Calculated properties

hexagonal iron(II) sulfide (P63/mmc) was studied in r2SCAN, where its N(E) within ~0.4 eV of EF equals 0.857 states/eV per atom and its highest zone-center phonon frequency of the computed cell equals 390.9 1/cm.

rhombohedral Ir3 Pt1 Rh4 (R-3m) was studied in PBEsol, where its N(E) within ~0.4 eV of EF equals 1.269 states/eV per atom, its modulus of rigidity (Hill average) equals 191.5 GPa, its Hill Young's modulus EH equals 481.6 GPa, its elastic modulus C11 equals 615.7 GPa, its elastic modulus C12 equals 205.6 GPa and its elastic modulus C13 equals 177.0 GPa.

tetragonal Ta5 V1 (P4/mmm) was studied in rev-vdW-DF2, where its N(E) within ~0.4 eV of EF equals 1.412 states/eV per atom.

Within optB86b-vdW, trigonal Co1 Fe2 Ir6 (P-31m) is found to have a N(E) within ~0.4 eV of EF of 1.125 states/eV per atom, a spin polarization near EF of -5.15 %, a largest local magnetic moment (spin contribution) of 2.465 Bohr magnetons and an E_mix (ref. FeIr2 and CoIr2, both P-3m1) of -6.915 meV per atom.

orthorhombic ordered Ca2In0.5Ga2.5Si (Imm2) was studied in r2SCAN+D3(BJ)-ATM, where its N(E) within ~0.4 eV of EF equals 0.342 states/eV per atom.

In the lab, unstrained MnPd (CuAuI type, P4/mmm) shows an ordered moment of 4.4 μB (for Mn, 298 K, neutron diffraction). Within rSCAN, L10 MnPd (+3% uniaxial strain along [001]) is found to have a N(E) within ~0.4 eV of EF of 0.351 states/eV per atom and a largest local magnetic moment (spin contribution) of 4.115 Bohr magnetons.

Within PBEsol+SOC, Mn5Hg3S8 (P3m1) (remark: not the ground state) is found to have a N(E) within ~0.4 eV of EF of 0.170 states/eV per atom, a largest local magnetic moment (spin contribution) of 4.367 Bohr magnetons and a maximum absolute local orbital moment of 0.003 Bohr magnetons.

cubic germanium diarsenide (Pa-3) (on the lattice of SiAs2) was studied in rSCAN, where its N(E) within ~0.4 eV of EF equals 0.246 states/eV per atom.

Within TASK, triclinic ordered In2Al0.5Ga0.5N2Sb (P1) is found to have a N(E) within ~0.4 eV of EF of 0.183 states/eV per atom.

Hf2ZrGa3Al6 (Fmmm) (+1.6% biaxial strain in the (001) plane) was studied in MS-B86bl, where its N(E) within ~0.4 eV of EF equals 0.311 states/eV per atom, its strain-induced change in total energy equals 7.631 meV per atom and its half-trace of the in-plane stress tensor (compression negative) equals 4.251 GPa.

Mg3Y6Al2In (Immm) (+1.5% shear strain between [010] and [001]) was studied in PBEsol, where its N(E) within ~0.4 eV of EF equals 0.631 states/eV per atom, its strain-induced change in total energy equals 1.059 meV per atom and its shear stress equals 0.913 GPa.

Within r2SCAN, Zr3Sc3Ru2Pd4 (I4/mmm) is found to have a N(E) within ~0.4 eV of EF of 0.633 states/eV per atom, a modulus of rigidity (Hill average) of 49.18 GPa, a Hill Young's modulus EH of 132.6 GPa, an elastic modulus C11 of 207.8 GPa, an elastic modulus C12 of 111.8 GPa and an elastic modulus C13 of 119.3 GPa.

monoclinic O8 P2 Sr1 Ta1 (C2/m) (-1% biaxial strain in the (001) plane) was studied in WC, where its N(E) within ~0.4 eV of EF equals 0.406 states/eV per atom.

Within PBEsol, orthorhombic In2 La1 Rh2 Zn1 (Cccm) (remark: doubtful) is found to have a N(E) within ~0.4 eV of EF of 0.665 states/eV per atom.

monoclinic ordered Pd5Zn0.5Hg0.5 (C2/m) was studied in optB86b-vdW, where its N(E) within ~0.4 eV of EF equals 1.197 states/eV per atom.

monoclinic Mo1 Se4 Zn1 (P2/c) was studied in LDA, where its N(E) within ~0.4 eV of EF equals 0.504 states/eV per atom.